Calculated properties

Calculations on Rh on Si's site in 4H-SiC [P63mc] (4H polytype, charge 0, spin 1/2, on the hexagonal site of Si, about Cs symmetry, nucleus: Si with 4 C at 1.87 to 1.89 Å, 3.12 Å from the atom with the most spin, mean of 2 alike) with DD-PBE0 on HSE06 geometries (remark: the isotropic part lacks core polarization) yield an isotropic ²⁹Si hyperfine coupling a of -21.0 MHz and an axial ²⁹Si hyperfine coupling b (A∥ = a + 2b) of -1.45 MHz.
With DD-PBE0 on HSE06 geometries, we obtain for the Au–Mn complex (Au(Si)–Mn(i)) in diamond cubic Si [Fd-3m, no. 227] (charge +1, spin 3/2, about C3v symmetry, nucleus: Si with 3 Si at 2.35 to 2.37 Å, 1 Au at 2.50 Å and 1 Mn at 2.72 Å, 2.72 Å from the atom with the most spin, mean of 3 alike) (remark: may be spin-contaminated; sensitive to the k-mesh; the isotropic part lacks core polarization) an isotropic ²⁹Si hyperfine coupling a of 19.6 MHz and an axial ²⁹Si hyperfine coupling b (A∥ = a + 2b) of 6.62 MHz.